DFT results

SiTe (Cmc21), (010) surface
functional: r²SCAN+D4
surface energy: 0.1 J/m²

ScTeS (Cmcm)
functional: r²SCAN+rVV10
remark: metallic, and in good metals electrons carry most of the heat
electronic thermal conductivity by Wiedemann Franz at 300 K (r2SCAN): 20.00 W/(m K)
Debye mean of the sound speeds: 2.55 km/s
highest sound speed in any direction: 5.82 km/s
lowest sound speed in any direction: 1.64 km/s
acoustic impedance of a polycrystal: 19.8 MRayl
least lattice thermal conductivity at 300 K by Cahill's model: 0.56 W/(m K)

hexagonal ErInO$_{3}$
functional: r²SCANh
formation energy: -2.9 eV per atom

SrLa$_{3}$MgAlO$_{8}$ (Amm2)
functional: DFT-r2SCAN
lattice thermal conductivity in its best direction at 300 K by the Boltzmann equation in r2SCAN: 2.76 W/(m K)